Calculated properties

monoclinic SnSi<sub>2</sub>O<sub>6</sub> in C2, no. 5; SevenNet-l3i5 (machine-learned potential); cell volume per atom 14.8 Å^3/atom
orthorhombic Zr<sub>2</sub>GeSiO<sub>8</sub> in Pmmm, no. 47; PET-OMAD-S (machine-learned potential); cell volume per atom 10.9 Å^3/atom
trigonal InAlAsSb in P3m1, no. 156, biaxially strained by +1.5% in the (10-10) plane; SevenNet-0 (machine-learned potential); cell volume per atom 30.3 Å^3/atom
hexagonal W<sub>2</sub>CrN<sub>3</sub> in P-6m2, no. 187, at a pressure of 4 GPa; DFT-LDA; cell volume per atom 9.2 Å^3/atom
hexagonal InAlO<sub>3</sub> in P6<sub>3</sub>/mmc, no. 194, biaxially strained by +1% in the (10-10) plane; DFT (PBE); cell volume per atom 11.4 Å^3/atom
Heusler Ru<sub>2</sub>TiSn; MACE-MPA-0 (machine-learned potential); cell volume per atom 15.3 Å^3/atom
tetragonal RuAg in P4/mmm, no. 123; DFT (r2SCAN); cell volume per atom 15.4 Å^3/atom
tetragonal Fe<sub>2</sub>Co<sub>3</sub>Ni<sub>3</sub> in P4mm, no. 99, biaxially strained by +1.5% in the (110) plane; EAM (force field); cell volume per atom 11.4 Å^3/atom
hexagonal ZrWN<sub>2</sub> in P-6m2, no. 187; MACE-MPA-0 (machine-learned potential); cell volume per atom 11.1 Å^3/atom
ZrTi7N8 in P2/m; DFT (PBEsol); cell volume per atom 9.6 Å^3/atom
GaAlP2 in R3m; PET-OMat-S (machine-learned potential); cell volume per atom 20.9 Å^3/atom
tetragonal Ni<sub>5</sub>Zn<sub>2</sub>Al<sub>3</sub> in P4/mmm, no. 123; DFT (PBE); cell volume per atom 12.1 Å^3/atom